Computed values

Compound & Symmetry & Case & Theory & Remark & Result \\
\hline
monoclinic HfO2 & P21/c & N on O's site next to Sn on Hf's site, charge +2, spin 1/2, on the O site with 3 Hf at a mean 2.08 Å, about C1 symmetry, nucleus: O with 3 Hf at 2.05 to 2.15 Å, 2.6 Å from the atom with the most spin & PBEsol on HSE06 geometries & the sign means little, as η is near 1 & ¹⁷O quadrupole coupling constant 0.59 MHz \\
silicon carbide & #186 & substitutional O on the C site at the (6,2) double Shockley stacking fault on the (0001) plane, 4H polytype, Zhdanov stacking sequence running towards the silicon face, in the 0 charge state & r²SCAN & - & Bader charge on O at the site closest to the fault plane -1.72 e; nearest-neighbour distance of O at the site closest to the fault plane 1.876 Å; net atomic charge of O from Bader analysis, far from the fault -1.70 e; dNN(O) far from the fault 1.674 Å; defect relaxation volume away from the fault, in the bulk-like region 2.8 Å³ \\
wurtzite GaN & P63mc & Pd on Ga's site, charge -1, spin 1, about Cs symmetry, nucleus: Pd with 4 N at 2.14 to 2.16 Å, part of the defect and with the most spin & HSE & - & Voronoi atomic spin population ρ 1.206 electrons; Ns↑ − Ns↓ in the atom's PAW sphere -0.001 electrons; site-projected net spin of p character (PAW sphere) 0.030 electrons; atomic d spin population ρd (PAW sphere) 1.065 electrons; f-orbital spin population in the atom's PAW sphere 0.001 electrons \\
Ti at the W site of a free-standing 2H-phase Janus WSSe monolayer & - & - & r²SCAN+rVV10 with spin–orbit coupling & such values missed their lab check & acceptor level (0/-) above Ev 0.55 eV; acceptor level (0/-) below Ec 1.03 eV; absolute (0/-1) transition level (vacuum level = 0) -4.88 eV; double acceptor level (-/2-) above Ev 1.47 eV; double acceptor level (-/2-) below Ec 0.11 eV; absolute (-1/-2) transition level (vacuum level = 0) -3.96 eV \\
initially bare Si(111), with adatoms and rest atoms (2×2), after adsorbing 15.6 Cl per nm² & - & removal of one surface atom as SiCl2(g), 1.53 nm² cell & RPBE//r²SCAN+rVV10 & not checked against measurements; a rebuilt layer, which a real surface needn't reach; an upper bound & lowest-energy removal cost among the sites examined, any ligands taken off the surface 0.63 eV \\
cubic scandia & #206 & Al dopant on a Sc site complexed with H in an interstitial position, C1-symmetric defect with net charge +1 & RPBE at r²SCAN's lattice & - & bond length r(H–O) in the defect centre 1.000 Å; H...O separation between the hydrogen of the defect and the closest acceptor it points towards 1.716 Å; interatomic distance d_Al–O from the defect Al, averaged over 2 adjacent O atoms 1.922 Å \\
TiTaN₂ (titanium tantalum nitride) & #141 & Pt diffusion by exchange with a vacancy, ordered alloy, substitutional on the N site, paired with a N vacancy & optB86b-vdW on r²SCAN geometries & the same calculation in r2SCAN missed its lab check & activation energy of diffusion at a fixed vacancy concentration 2.32 eV \\
polar Pca2_1 Hf₀.₅Zr₀.₅O₂(001) slab between the O faces of two IrO₂(100) electrodes shorted together & - & 8 cation planes thick, ordered alloy, rutile IrO2 strained to fit the film, abrupt single-domain model, polarization counted from cubic fluorite, with 1/2 O removed for each outermost cation at its top interface, polarized away from the top interface & PBEsol on r²SCAN+rVV10 geometries & not checked against measurements; the reference film became distorted at an interface; includes any change in the interface's reconstruction & O extraction energy from the stoichiometric interface (μO from O₂ at 0 K, no correction applied) 2.67 eV per O removed \\